DFT results

PbCu2Cl6 (R3)
functional: r²SCAN+D3(BJ)
average DOS within approximately ±0.2 eV of the Fermi level: 0.520 states/eV per atom

SnGaMg4 (P4/mmm)
functional: r2SCAN
average DOS within approximately ±0.2 eV of the Fermi level: 0.346 states/eV per atom

Hg2Pt3 (P-3m1)
functional: MS0
average DOS within approximately ±0.2 eV of the Fermi level: 0.659 states/eV per atom

NiGe (P4/nmm)
functional: PBEsol
average DOS within approximately ±0.2 eV of the Fermi level: 0.318 states/eV per atom
average band velocity magnitude at EF: 6.070 10⁵ m/s
orientationally averaged unscreened plasma frequency: 5.486 eV
basal-plane Drude plasma energy ħω_p: 5.372 eV
c-axis Drude plasma frequency: 5.707 eV
directionally averaged resistivity–mean free path product: 12.39 10⁻¹⁶ Ω m²